formula & space group & case & theory & result \\
\hline
lutetium silver oxide LuAgO₂ & P6₃/mmc & - & DFT-r2SCAN & atomic volume 15.7 Å3/atom \\
zinc vanadium selenide ZnV₂Se₄ & C2/m & - & DFT-r2SCAN & a-axis length 13.71 Å; unit-cell edge length b 3.451 Å; c 6.123 Å; density ρ 6.177 g/cm³; avg. NN distance r_NN 2.502 Å; conventional unit cell angle β 116.2 degrees \\
calcium cadmium sulfide CaCd₂S₃ & C2/m & cell parameters taken from CaMg₂S₃ & HLE16 & m_e* 0.51 m0 \\
C2H6Zn & P21/c & - & rVV10 & m_e* 0.65 m0 \\